DFT results

the reaction Mo(CH2CHCH2)Cp(CO)2* → Mo(CH2CHCH2)(CO)2* + (Cp)* on Mo(321) precovered with 1.8 CH2CHCH2 per nm² (1.67 nm² cell) was studied in harmonic transition-state theory on r2SCAN+rVV10//rev-vdW-DF2 (remark: the same calculation in rev-vdW-DF2 missed its lab check on clean surfaces' barriers; the layer rearranges into a higher form than its reference, and a lower one may exist; the search may have missed a lower arrangement of the layer; may be too fast, as any rise to the separated fragments isn't counted), where its log10(s$_r$) at 300 °C, with s$_r$ the reactive sticking coefficient without blocking by the layer equals 0.0. Within DFT (r2SCAN), tin-doped AlSb (F-43m) with a dopant concentration of 2.7×10²⁰ atoms/cm³ (1.56% of the aluminum replaced) (periodic array of neutral dopants, at the undoped r2SCAN+rVV10 lattice, no spin-orbit coupling) (remark: not checked against measurements; the conduction band edge is ill-defined) is found to have a shift of the lowest split CBM level upon doping of -0.175 eV, a CB-edge spectral weight in the lowest split level of 22 %, a shift of the second-lowest split CBM level upon doping of 0.021 eV and a spectral weight of the second-lowest sublevel of the split CBM of 77 %. Within PBEsol on HSE06 geometries, the $\mathrm{Mg_{Hf}}$-$\mathrm{Ti_{Hf}}$ complex in HfO$_2$ (hafnium(IV) oxide) (space group Pca2$_1$) (charge -1, spin 1/2, about C1 symmetry, nucleus: Hf with 7 O at 2.03 to 2.27 Å, 2.24 Å from the atom with the most spin) (remark: this charge is never the stable one; the electron may be partly the host's own) is found to have a spin density integrated over the atom's Voronoi cell of -0.010 electrons. Within PBE0-D3(BJ)//ωB97X-D3(BJ), the gas-phase protolysis Cu(dmap)2 + H2O2 → Cu(dmap)(OOH) + Hdmap (Hdmap: 1-dimethylamino-2-propanol, dmap: 1-dimethylamino-2-propoxide) (remark: the same calculation in ωB97M-V missed its lab check on transition metals' reaction enthalpies) is found to have an enthalpy of reaction at 298 K of 62.6 kJ/mol. Ir interstitial in a-Ta$_{36}$Si$_{14}$N$_{50}$ (relaxed from the largest voids, mean over sites) was studied in DFT (r2SCAN) (remark: this method missed its lab check; a learned potential made the glass; the glass settled further at some sites; an estimate, as the glass settled further at some sites; single hops understate the barrier to diffusion), where its solution energy at the saddle point of the lowest-barrier hop, relative to bulk Ir equals 2.20 eV. An O atom (bonded to 1 In and 2 Ga; 3.06 Å from the defect) at an O vacancy holding two H (charge 0; as two H on metals; the missing O was bonded to 2 Ga and 1 Zn; nearest metals Ga at 1.8 Å, Ga at 2.4 Å, Zn at 2.6 Å, Ga at 3.0 Å and Ga at 3.6 Å) in amorphous mixed oxide of indium, gallium and zinc in the atomic proportions 1:4:1 was studied in DFT (r2SCAN) (remark: not checked against measurements; a learned potential made the glass; includes a lasting rearrangement of the glass; with the core hole its sign may differ), where its ΔE$_B$(O 1s, initial state) with respect to the pristine-film O average equals 0.23 eV and its initial-state chemical shift of the O 1s XPS binding energy from the same atom's defect-free value equals -0.02 eV. Within r2SCAN+rVV10 on rescaled r2SCAN geometries, Cl bound to the Si vacancy in TiSi$_2$ (titanium disilicide) (space group Cmcm) (the lowest of the inequivalent Si sites) (remark: not checked against measurements; includes the vacancy's move to another kind of site) is found to have a log₁₀(N$_{vac}$/N$_{host}$) for a trapped Cl fraction of 0.5 at T = 100 °C of -62.3, a log₁₀(N$_{vac}$/N$_{host}$) for a trapped Cl fraction of 0.5 at T = 400 °C of -35.0 and a log₁₀(N$_{vac}$/N$_{host}$) for a trapped Cl fraction of 0.5 at T = 800 °C of -22.4. Within LAK with a full core hole on r2SCAN geometries, an O atom (neighbours Zn at 1.97 Å (which has 5 O), Zn at 2.01 Å (4 O), Zn at 2.07 Å (4 O), In at 2.17 Å (6 O)) in non-crystalline In-Zn oxide of metal composition In:Zn = 1:3 (defect-free, quenched sample 7, 1 eV broadening, energy scale calibrated to ZnO's measured peak) (remark: such values missed their lab check; a learned potential made the glass) is found to have an O K-edge XANES onset energy at σ = 0.25 Mb of 531.56 eV, an O K-edge XAS centroid (528–548 eV) of 538.47 eV, an oxygen K-edge absorption peak energy (1st of 4 peaks) of 533.6 eV, an O K-edge XAS peak position (peak 2 of 4) of 535.7 eV, a photon energy at the 3rd of 4 O K-edge absorption maxima of 539.7 eV and a position of the 4th of 4 absorption peaks at the O K edge of 546.7 eV.